DFT results

We ran LDA on Ga₃In₃S₃TeSe₂ [P31m, no. 157] and found that its highest zone-centre vibration of the computed cell is 295.9 cm⁻¹ and its energy of mixing from InGaSSe and InGaSTe in the P3m1 structure is -0.606 meV/atom.
We ran PET-OMat-S (machine-learned potential) on AuAg₃Te₂ [R32, no. 155] and found that its highest zone-centre vibration of the computed cell is 179.3 cm⁻¹.
When Ga₄AsN₃ [P4̄3m, no. 215] is calculated with PBEsol, the highest zone-centre vibration of the computed cell is 518.5 cm⁻¹ and the energy of mixing from GaAs and GaN in the F-43m structure is 290.6 meV/atom.
When ZnSe [Cm, no. 8] is calculated with r2SCAN, the highest zone-centre vibration of the computed cell is 228.1 cm⁻¹.
When BiGa₂Sb [P4̄m2, no. 115] is calculated with r2SCAN, the highest zone-centre vibration of the computed cell is 206.8 cm⁻¹ and the energy of mixing from GaSb and GaBi in the F-43m structure is 7.173 meV/atom.
We ran r2SCAN on TlCu2NbS4 [Ama2] and found that its highest zone-centre vibration of the computed cell is 441.7 cm⁻¹.
When GaNa₄I₂Cl₃ [Cm, no. 8] is calculated with r2SCAN, the highest zone-centre vibration of the computed cell is 195.8 cm⁻¹ and the energy of mixing from Na4GaI5 and Na4GaCl5 in the C2/m structure is 29.54 meV/atom.
When CsKAuBi [Ama2] is calculated with r2SCAN+D3(BJ), the highest zone-centre vibration of the computed cell is 150.0 cm⁻¹ and the energy of mixing from Cs2AuBi and K2AuBi in the Cmcm structure is 18.46 meV/atom.